First-principles data

formula, symmetry, theory, result
Ta2Al, I4/mmm, HSEsol+SOC, lowest zone-center optical phonon frequency (negative if imaginary) 147.0 cm⁻¹
Cs5AuI4, I4/mmm, r2SCAN+D3(BJ), lowest zone-center optical phonon frequency (negative if imaginary) 10.34 cm⁻¹; average electronic part of the relative permittivity 2.819; n_∞ (orientational average) 1.679; birefringence Δn (n_e − n_o) -0.002